HSE06 predicts that the (101) surface of AgCu5Zn4 (space group P4/mmm) (8.6 Å film) (remark: doubtful: the k-mesh, or the interpolation on it, may be too coarse) has a mean density of states in a window of roughly ±0.2 eV centred on E<sub>F</sub> of 0.219 states/eV per atom.